Computed values

| Formula | Symmetry | Case | Theory | Remark | Result |
|---|---|---|---|---|---|
| MgO (magnesia) | - | V_O–Na_Mg pair, charge 0, spin 1/2, about C4v symmetry, nucleus: O with 6 Mg at 2.09 to 2.14 Å, 3.67 Å from the atom with the most spin, mean of 4 alike | HSE | - | ¹⁷O A-tensor eigenvalue of smallest magnitude -13.1 MHz; intermediate-magnitude principal value of the ¹⁷O hyperfine tensor -13.1 MHz; principal component of A(¹⁷O) with the largest absolute value -22.0 MHz; core contribution to the ¹⁷O Fermi contact term 2.08 MHz |
| gas-phase oxidative addition MoHCp(CO)2 + H2O → MoH2Cp(OH)(CO)2 | - | - | transition-state theory with Eckart tunneling on PBE0-D3(BJ)//ωB97X-D3(BJ) | the same calculation in ωB97M-V missed its lab check on rates; may be far slower at low pressure | log₁₀ of the second-order rate constant (cm³ molecule⁻¹ s⁻¹) in the infinite-pressure limit at 100 °C -17.7; log₁₀ of the second-order rate constant (cm³ molecule⁻¹ s⁻¹) in the infinite-pressure limit at 200 °C -16.9; log₁₀ of the second-order rate constant (cm³ molecule⁻¹ s⁻¹) in the infinite-pressure limit at 300 °C -16.3; log₁₀ of the second-order rate constant (cm³ molecule⁻¹ s⁻¹) in the infinite-pressure limit at 400 °C -15.8 |
| amorphous 2:3:1 indium-gallium-zinc oxide | - | O atom (bonded to 2 In and 1 Ga; 3.55 Å from the defect) at interstitial H (charge -1; as H on metal; nearest metals Ga at 1.6 Å, In at 2.0 Å, Zn at 3.0 Å, Ga at 3.1 Å and In at 3.5 Å) | LAK on r2SCAN geometries | such values missed their lab check; a learned potential made the glass; usually not the lowest form at this charge; includes a lasting rearrangement of the glass | nuclear quadrupole coupling constant C_Q of ¹⁷O 4.78 MHz |
| gas-phase dissociation Pt(MeCp)Me2(NH2)⁻ (rearranged) → Pt(MeCp)Me2 + NH2⁻ | - | - | ωB97M-V//ωB97X-D3(BJ) | not checked against measurements | dissociation energy (T = 0 K) 2.39 eV |
| beta-gallium(III) oxide | - | point defect Se_O, 3-fold Ga-coordinated O site, mean distance 1.91 Å, total magnetic moment 0 μB for q = +2 and 1 μB for q = +1 | HISS | one charge is never the lowest (negative U) | mass-weighted structural difference ΔQ = (Σ mi ΔR_i²)^½ between charge states +2 and +1 5.65 amu^½ Å; ΔR_max between charge states +2 and +1 0.72 Å |
| lone Mg adatom on stepped Pd(111) at the B step (triangular microfacet) | - | - | RPBE | the same calculation in r2SCAN+rVV10 missed its lab check on barriers; the slab's magnetism may be an artefact | terrace hopping barrier, upper terrace 0.081 eV; edge-diffusion activation barrier at the lower step edge (hop mechanism) 0.233 eV; Ea for step descent by hopping (initial state at the upper step edge) 0.556 eV; ESB for a descending hop (descent transition state relative to terrace transition state) 0.533 eV; interlayer diffusion barrier by the exchange (push-out) mechanism, from the upper step edge 0.244 eV; Ehrlich-Schwoebel (ES) barrier, exchange mechanism, as descent saddle minus terrace saddle 0.221 eV |
| hydroxylated α-Al2O3(0001), with 15.3 bridging OH per nm² | - | reaction O-H* + (O)2MoCl3* → (O)3MoCl2* + HCl (later ligand exchange; following O-H* + MoCl5 → O-MoCl4* + HCl and then O-H* + O-MoCl4* → (O)2MoCl3* + HCl; the grafted Mo is bonded to two O and one OH of the surface), 1.37 nm² cell | rev-vdW-DF2//r2SCAN+rVV10 | not checked against measurements | energy change of reaction, final state = separated products 1.01 eV; reaction energy to infinitely separated products (best site among those sampled) 0.92 eV; pre-desorption reaction energy (to adsorbed products) 0.52 eV; product desorption energy 0.49 eV |
| amorphous 3:2:1 indium-gallium-zinc oxide | - | O atom (neighbours Ga at 1.81 Å (which has 4 O), Ga at 1.86 Å (5 O), In at 2.35 Å (6 O); 2.6 Å from the defect) at interstitial H (charge -1; as H on metal; nearest metals In at 1.8 Å, In at 1.9 Å, In at 2.7 Å, In at 3.0 Å and Zn at 3.2 Å) | HSE06 ΔSCF on r2SCAN geometries | not checked against measurements; a learned potential made the glass; usually not the lowest form at this charge; without the cell's charged background, about 0.2 eV higher per unit of positive charge | EB(O 1s) − ⟨EB(O 1s, defect-free film)⟩ -0.04 eV |
| RhSi (rhodium silicide) | Pnma, No. 62 | point defect Mn_i | r²SCAN | - | QTAIM atomic charge q(Mn) 0.35 e; magnetic moment on the Mn atom 2.88 Bohr magnetons; relaxation volume 16.7 Å³; d_min(Mn-Si) 2.21 Å; d_min(Mn-Rh) 2.47 Å |
| gas-phase ligand exchange Ni(CH2CHCH2)Cp + SiH2I2 → NiCpI + SiH2ICH2CHCH2 | - | - | ωB97X-D3(BJ) | - | S(TS) − S(separated reactants) at 298 K and 1 bar on the triplet path -159.7 J/(mol K); ΔE_ZPE (triplet TS minus separated reactants) -0.9 kJ mol⁻¹ |
| formation of Si(CH3)3 and HBr from SiH(CH3)3 and a free Br atom via gas-phase abstraction | - | - | collision-limit rate theory on ωB97M-V//ωB97X-D3(BJ) | no saddle was found, and the real rate may be far lower | log10 per-collision reaction probability (upper bound, 100 °C, high-pressure limit) -4.3; log10 per-collision reaction probability (upper bound, 200 °C, high-pressure limit) -3.1; log10 per-collision reaction probability (upper bound, 300 °C, high-pressure limit) -2.3; log10 per-collision reaction probability (upper bound, 400 °C, high-pressure limit) -1.7 |
| single In adatom on a freestanding 1T-PtS2 monolayer | - | - | rev-vdW-DF2 | such values missed their lab check | (+/0) donor level above the valence band 1.24 eV; donor ionization energy (+/0) 0.52 eV; ε(+1/0) vs. vacuum -5.32 eV |
| capacitor stack at 0 V (film: wurtzite AlN (0001), both electrodes: Ru (0001)) | - | 8 cation planes thick, hcp Ru strained to fit the film, abrupt single-domain model, with 2/3 N added for each outermost cation at its top interface, polarized away from the top interface | r2SCAN+rVV10 | not checked against measurements; sensitive to the k-mesh in the reference capacitor | change in the top electron barrier on going from the stoichiometric to the off-stoichiometric interface -1.21 eV |
| h-boron nitride | P63/mmc, No. 194 | N_B–C_B pair, at the measured lattice, charge 0, spin 1/2, about C1 symmetry, nucleus: N with 2 N at 1.40 to 1.41 Å, part of the defect and with the most spin | r2SCAN on HSE06 geometries | in a test radical the isotropic part was over 25% off the all-electron value | isotropic hyperfine parameter A_iso of ¹⁴N 62.3 MHz; ¹⁴N anisotropic hyperfine constant b (A∥ = a + 2b) 40.8 MHz |
| Mg3 cluster adsorbed on clean InP(110) | - | lowest-energy structure found, unreacted with the surface | r2SCAN+rVV10 | this method missed its lab check; may include a change of the surface itself; the flat form isn't level | energy per atom above the bulk-metal reference 0.01 eV; mean adsorption energy per atom relative to free atoms (positive = exothermic) 1.81 eV |
| the reaction HI* + F* → HF* + I* on Ir(111) precovered with 13.6 F per nm² | - | 1.03 nm² cell | r2SCAN+rVV10//rev-vdW-DF2 | the same calculation in rev-vdW-DF2 missed its lab check on clean surfaces' barriers; an adsorbed state may be short-lived; the path may rise further; only an estimate, as no saddle converged; the top lies below the separated reactants or products | E_act vs. separately adsorbed reactants -0.11 eV |
| the transition state of the gas-phase ligand exchange GaH2F + SiH4 → GaH3 + SiH3F | - | singlet path | ωB97X-D3(BJ) | - | magnitude of the imaginary wavenumber 310 cm-1; Ga–Si distance for the extra bond between the two reactants 2.81 Å; bond order (Mayer) of the additional Ga···Si bonding interaction between the reactants 0.20; Hirshfeld charge of the first reactant fragment 0.01 e |
| Fe2 cluster adsorbed on clean GaN(10-10) | - | lowest-energy structure found, unreacted with the surface | GGA-PBEsol | the same calculation in r2SCAN+rVV10 missed its lab check; the intact adatom is only metastable | Eb/n relative to isolated adatoms (positive = attractive) 0.86 eV; single-atom removal energy, referenced to an isolated adatom on the surface 1.73 eV |
| dissociation of adsorbed RhCl2 into adsorbed RhCl and Cl on Al/Rh-terminated RhAl(110) with 4.9 preadsorbed I atoms per nm² | - | 1.01 nm² of surface per periodic cell | RPBE//rev-vdW-DF2 | the saddle has no imaginary mode on a rigid slab | activation barrier relative to the adsorbed reactant 0.27 eV; transition-state energy relative to the separately adsorbed products 0.71 eV; ΔETS relative to the clean surface (gas-phase reference for both) 1.29 eV |
| polar orthorhombic (Pca21) HfO2 with Na on 6.25% of the cation sites and compensating vacancies on 4.69% of the O sites | - | stress-free, one quasi-random Hf30Na2O61 cell | r2SCAN+rVV10 | not checked against measurements | mean high-frequency relative permittivity 4.54 |
| Mg/W co-doped tetragonal ZrO2 (P42/nmc) with 6.25% Mg and 6.25% W on the cation sites | - | zero stress, one Zr28Mg2W2O64 special quasirandom structure (SQS) | GGA-PBEsol | the same calculation in r2SCAN+rVV10 missed its lab check; the tetragonal cell is distorted, and is tetragonal only on average | tr(ε^S)/3 (static, relative) 44.8; lowest principal static dielectric constant at constant strain 21.3; middle eigenvalue of the static dielectric tensor at fixed strain 50.6; largest principal static dielectric constant at fixed strain 62.4 |
| O2* on hfac-precovered Rh(111) (1.3 hfac/nm²) | - | 1.57 nm² cell, hfac: hexafluoroacetylacetonate | r2SCAN+rVV10//rev-vdW-DF2 | the same calculation in rev-vdW-DF2 missed its lab check on clean surfaces; an adsorbed state may be short-lived; the slab's lower magnetic state isn't used; the clean surface's cell may differ in width | adsorption energy penalty vs. the clean surface (positive = weaker binding) -0.01 eV |
| an O vacancy near the interface of Al2O3 on Ga-terminated GaAs(001) | - | 5.9 Å into the amorphous Al2O3 from interface 2, the lower cation-terminated (001) face of GaAs against Al2O3, at a site bonded to 3 Al, Fermi level at the VBM of GaAs, against O2 molecules | HISS | one site in one model; includes a wider rearrangement of the stack; a lower structure may be missing; not checked against measurements | formation energy, charge state +2 2.89 eV |
| interface model of orthorhombic Hf0.5Zr0.5O2(100) on a-SiO2 | - | O vacancy (charge 0; 3.0 Å into the orthorhombic Hf0.5Zr0.5O2 from the interface; nearest its centre are Hf at 2.1 Å, Zr at 2.1 Å and Zr at 2.3 Å) in a stack | PBEsol on HSE06 geometries | atoms' shifts narrowly missed their lab check; one small model of the interface; the alloy is an ordered stand-in | defect-induced initial-state ΔEB(O 1s) for one atom at a distance of 3.6 Å from the defect center 0.01 eV; defect-induced initial-state ΔEB(Zr 3d) for one atom at a distance of 3.7 Å from the defect center 0.02 eV |